At the DFT-PBEsol level, a Ca atom occupying a Cu lattice site (site 2 of 3) in Cu₂C₃S₃ (space group P-1) (on 1 of 8 sublattice sites) shows an avg. dopant–NN distance (4 neighbors) of 2.787 angstrom and a relative variation of the volume per atom of -0.807 %.
At the MACE-MPA-0 (machine-learned potential) level, a (11-20)-oriented Sc₄PtNi₃ surface (space group R-3m) (slab thickness = 11.2 Å) shows a γ_surf of 1.13 J/m2.
At the DFT-r2SCAN level, Hf substituting for Ti in TiVAl2 (space group P4/mmm) (1 in 9) shows a density of states within about 0.4 eV of the Fermi energy of 0.690 states/eV per atom.
At the DFT (LDA) level, a Si atom occupying a Sb lattice site (next to 4 Ga) in InGaPSb (space group P-4m2) (on 1 of 8 sublattice sites) shows a computed energy separation between the highest filled and lowest empty states of 0.000 eV.
At the EAM (force field) level, Co5Cu3Al2 (space group Pm) shows a polycrystalline transverse sound velocity of 2.375 km s⁻¹ and a Debye temperature ΘD from the average sound velocity of 343.8 K.
According to r²SCAN+D3(BJ), Sb substituting for Ca in CaCu3O4 (space group Cmmm) (1 in 4) has an energy of substitution of 5.48 eV.
At the MS-PBEl level, a (110)-oriented WRh surface (space group P4/mmm) (slab thickness = 5.8 Å) shows a density of states within about 0.2 eV of the Fermi energy of 1.031 states/eV per atom.
At the DFT-HSE06 level, an Ir atom occupying a Hf lattice site in c-hafnium(IV) nitride (on 1 of 12 sublattice sites) shows a computed energy separation between the highest filled and lowest empty states of 0.723 eV, a net spin magnetic moment per cell of 1 Bohr magnetons and a highest spin magnetic moment among all atomic sites of 0.536 Bohr magnetons.
At the DFT-r2SCAN level, a neutral Al antisite on the Au site (next to 4 Al, 6 Au, 3 Mg and 1 Sc) in MgScAu₄Al₂ (space group R-3m) (supercell of 32 atoms) shows a density of states within about 0.4 eV of the Fermi energy of 0.352 states/eV per atom.
According to DFT (LDA), a Si atom occupying an Al lattice site (site 2 of 3) in InAl₃Te₄ (space group P6₃mc) (on 1 of 18 sublattice sites) (remark: doubtful) has a computed largest eigenvalue gap in the neighborhood of the Fermi level of 0.402 eV.
According to DFT-r2SCAN, a neutral vacant C site in LaScC (space group Pmmn) (supercell size: 36 atoms, reference: pure elements) has a ΔEf of 1.60 eV.
At the rev-vdW-DF2 level, a two-dimensional crystal of MgSnSi₂O₆ (space group R3) (2 layers thick) (remark: doubtful) shows an electron affinity (EA) of 1.57 eV.